{"formula": "Rb2N3I", "sg": "#127", "case": "(100) slab, d_slab = 6.2 Å", "xc": "PBEsol", "E_vac − E_VBM [eV]": 5.42}